Q: What does PBEsol0 give for Ba₃HfO₅ (I4/mcm)?
A: The computed smallest direct gap is 4.867 eV.